At the r2SCAN+SOC level, Sr_Ca in CaRu2P2 in I4/mmm, tetragonal (1 in 5) shows a DOS within ~0.4 eV of EF of 0.288 states/eV per atom.
At the r2SCAN-L level, Pd_Au^0 in PtPd3Au2 in P4/mmm, tetragonal (24-atom cell) shows a DOS within ~0.4 eV of EF of 1.180 states/eV per atom.
According to r2SCAN, TiNb3C2As2 in P3m1, trigonal has a DOS within ~0.4 eV of EF of 0.297 states/eV per atom.
According to PBEsol, Hg_In in Y4Zn3In in R-3m, rhombohedral (1 in 4) has a DOS within ~0.4 eV of EF of 0.834 states/eV per atom.
At the SOGGA level, a neutral Co-on-Ru antisite in MgRuCoSi in F-43m (32-atom cell) shows a DOS within ~0.4 eV of EF of 0.637 states/eV per atom.
At the HISS level, Si8CGe7 in Pm, monoclinic shows a DOS within ~0.4 eV of EF of 0.022 states/eV per atom.
At the PBEsol level, V_Co^0 in Co2PtNi in P4/mmm, tetragonal (32-atom cell) shows a DOS within ~0.4 eV of EF of 1.167 states/eV per atom, a spin polarization ratio near the Fermi energy of -56.91 %, a total spin moment per cell of 35.44 μB and a highest spin magnetic moment among all atomic sites of 1.854 μB.
According to LDA, Sc3In in Pm-3m has a DOS within ~0.4 eV of EF of 1.417 states/eV per atom.